BaSr$_3$Br$_4$I$_4$ (I4mm, #107) / DFT-PBEsol (remark: doubtful: the cell and its end members may not have kept one structure) / energy of mixing from BaBrI and SrBrI in the P4/nmm structure: 3.761 meV/atom